Computed values

We ran HSE06 on C₁₃H₂₀Br₂O₅ [P1] and found that its calculated band gap is 5.72 eV. We ran r2SCAN+U+rVV10 on KHgMnCl₅ [C2/c] and found that its energy above hull is 59 meV/atom, its density is 3.55 g/cm³ and its formation energy with spin-orbit coupling is -1.424 eV/atom.